Computed values

Compound  System  Theory  Remark  Shortest Sb-Mo distance from the solute [Å]  Shortest Sb-Ti distance from the solute [Å]  Shortest Sb-Si distance from the solute [Å]  Shortest Sb-N distance from the solute [Å]  Bader charge of the Sb solute [e]  Voronoi volume of the Sb solute [Å³]
Sb substituting for Si at the coincidence interface of tetragonal MoSi2(110) with Ti-terminated TiN(111)  most stable site, one solute atom per 0.71 nm², matched at 4:9 surface cells, rotated by 0.1°, TiN strained by 0.9% and 0.6%  r2SCAN  an idealized interface, with no sites tried inside the TiN  2.67  2.73  2.74  3.47  -0.46  15.5